First-principles data

Crystal	Case	Method	Remark	¹⁷O NMR quadrupolar coupling parameter C_Q [MHz]	Quadrupolar asymmetry
InGaZnO4 (amorphous, quench rate = 270 K/ps)	O atom (of a hydroxyl; neighbours Ga at 1.87 Å (which has 4 O), Zn at 2.09 Å (5 O), Ga at 2.29 Å (5 O); H at 0.980 Å; 0.98 Å from the defect) at interstitial H (charge -1; as a hydroxyl; nearest metals Ga at 2.3 Å, Ga at 2.3 Å, Zn at 2.4 Å, Zn at 2.5 Å and In at 3.2 Å)	r2SCAN	such values missed their lab check; a learned potential made the glass; metals trap two of the electrons, and in HSE06 such forms are almost never as stable as charge +1; includes a lasting rearrangement of the glass	-4.73	0.79